Computed values

We ran HSE06 hybrid DFT on the Oᵢ–Nᵢ complex in silicon (charge 0, spin 1/2, about Cs symmetry, nucleus: Si with 4 Si at 2.34 to 2.36 Å, 3.78 Å from the atom with the most spin, mean of 2 alike) (remark: this charge is never the stable one) and found that its spin-up minus spin-down electron count in the atom's Voronoi cell is 0.031 electrons, its net s-electron spin within the atom's projector augmented-wave sphere is 0.003 electrons, its integrated p spin density inside the atomic PAW sphere is 0.010 electrons and its d-orbital spin population in the atom's PAW sphere is 0.001 electrons.